Simulation summary

## W2Nb2S3Se5 (No. 6), neutral tungsten vacancy defect (next to 2 S and 4 Se), periodic cell with 24 atoms
HISS results
DOS near E_F (about ±0.4 eV): 0.103 states/eV per atom